Computed values

DFT (r2SCAN) predicts that a neutral missing lanthanum atom (v_{La}) (10-fold site) in La₅Pd₅Zn₂ in C2/m (36-atom cell, from the pure elements) has a formation enthalpy of 2.49 eV.